- LaPtGa2 (Cmcm): r2SCAN lattice parameter along the a axis 4.408 angstrom, b-axis lattice constant 17.95 angstrom, c lattice constant 4.305 angstrom, density ρ 9.229 g/cm^3, average distance from each atom to its closest neighbor 2.710 angstrom, minimum interatomic distance 2.494 angstrom
- InAl5 (P4/mmm), neutral Al vacancy (site 3 of 3), 54-atom cell: r2SCAN (remark: doubtful) near-Fermi-level density of states (DOS, window half-width ≈ 0.4 eV) 0.354 states/eV per atom
- Ti2ZnAl (P4/mmm), Ti_Zn^{0} defect, 32-atom simulation cell, with respect to the elemental phases: MACE-MPA-0 (machine-learned potential) formation enthalpy 0.81 eV
- nickel (Ni): PBEsol near-Fermi-level density of states (DOS, window half-width ≈ 0.4 eV) 1.484 states/eV per atom, spin polarization near E_F -67.96 %, largest single-site spin moment (m_max) 0.675 μ_B [experimental value: ordered moment = 0.6 μB (fcc, for Ni, 0 K, neutron diffraction)]
- Ta2VRu5 (Pbam), Hf_V defect, substitution level 1/4: revTPSS (remark: doubtful: it includes the strain energy of another functional's geometry) energy of substitution -0.20 eV
- calcium oxide (CaO), Re_Ca defect, substitution level 1/16: TASK (remark: doubtful: the run may have ended in a false, metastable or unconverged electronic or spin state) calculated widest band gap in the vicinity of the Fermi level 2.732 eV, calculated electronic gap between occupied and empty levels 0.000 eV [experimental value: undoped CaO (Fm-3m): band gap = 7.0 eV]
- calcium peroxide (CaO2) (Pa-3): DD-PBE0 calculated E_g 7.17 eV
- Pt2AuSn4 (0001) (R-3m), t_film = 9.2 Å: PBEsol calculated E_g 0.00 eV
- Mo5RuAl2 (P-4m2), Al_Mo^{0} defect (site 1 of 2), 32-atom host supercell: PBEsol near-Fermi-level density of states (DOS, window half-width ≈ 0.4 eV) 0.536 states/eV per atom
- alpha-ferrous sulfate, Fe_S^{0} defect, 36-atom host supercell: r2SCAN total magnetic moment per cell 32 μ_B, largest single-site spin moment (m_max) 3.860 μ_B
- Cu2FeSiSe4 (Fmm2): PBEsol (remark: not the ground state) atomic volume 20.4 Å³/atom
- ScNiAlN (P4/nmm): HSE06 (remark: doubtful: it includes the strain energy of another functional's geometry) formation energy -1.01 eV atom⁻¹